crystal & case & functional & remark & vibrational frequency in the harmonic approximation [cm^-1] \\
\hline
amorphous SiO2 with 4.1 OH per nm² & loss peak (mostly the O-H stretch of OH bonded to Si; the higher in wavenumber of 2 such) in the infrared difference spectrum (after less before, reacting groups only, field normal to the surface, 20 cm-1 line width) of the step O-H* + SiH2I2 → O-SiH2I* + HI, 1.5 nm² cell & r2SCAN+rVV10 & such values missed their lab check in r2SCAN+rVV10; one small patch, and a learned potential made the glass; the product may have lower forms & 3861 \\